the V-Rh compound V₈Rh [I4/mmm] (+2.4% [001] uniaxial strain) was studied in PBEsol, where its volume equals 13.0 Å³ per atom.